## Ba2SiTe4 (P21/m)
r²SCAN+rVV10 results
K0: 26 GPa

## CHfTi (P3m1)
DFT (r2SCAN) results
single-crystal elastic constant C11: 344 GPa
single-crystal elastic constant C12: 67.2 GPa
single-crystal elastic constant C13: 50.6 GPa
single-crystal elastic constant C33: 275 GPa
single-crystal elastic constant C44: 19.1 GPa
single-crystal elastic constant C14: 34.0 GPa

## Zn2CrV3O8 (R-3)
r²SCAN+U results
Curie temp.: 69 K
magnetic transition temperature (MFA): 141 K
paramagnetic Curie–Weiss temperature: -116 K
energy span of the magnon dispersion: 37 meV
spin wave stiffness D: 64 meV Å²
micromagnetic exchange constant: 0.52 pJ/m

## Nb2Zr (I4/mmm)
DFT (r2SCAN) results
Nb–Nb nearest-neighbor distance: 2.77 angstrom
first-neighbor distance r(Zr–Nb): 3.05 angstrom